Calculated properties

Within DFT (r2SCAN), Li₃O (Pm-3m) is found to have an average volume per atom of 14 Å³ per atom.

Within DFT (r2SCAN), Pt3Sb (Pm-3m) is found to have an average volume per atom of 17 Å³ per atom.

Fe₆Al₉Ge (P4mm) was studied in DFT (r2SCAN), where its average volume per atom equals 13 Å³ per atom.

AuNbSe₄ (P6₃/mmc) was studied in r²SCAN+rVV10, where its average volume per atom equals 22 Å³ per atom.

Li₇Ti₂S₆ (R-3) was studied in DFT (r2SCAN), where its average volume per atom equals 16 Å³ per atom.

Within r²SCAN+rVV10, Zn₂GaO₃(NO₃) (Pbca) is found to have an average volume per atom of 12 Å³ per atom.

Co2Pd3Zn4 (P-3m1) was studied in DFT (r2SCAN), where its average volume per atom equals 13 Å³ per atom.

Within r²SCAN+U, LuCu₇O₁₂ (Im-3) is found to have an average volume per atom of 9 Å³ per atom.